- a Si dangling bond (backed by two Si and one O) near the interface of HfO2 on Si(001), 0.4 Å into the Si from interface 1, the upper (001) face of Si against HfO2, total charge 0, reaction: Si• + H2S → Si-SH + H: HSE06 (remark: one path at one site in one model; the bonds that change differ from those named; the released atom ends up bonded, not free; not checked against measurements) energy of the transition state relative to the neutral dangling bond alone and H2S in the gas 0.75 eV, energy of the final state relative to the neutral dangling bond alone and H2S in the gas 0.42 eV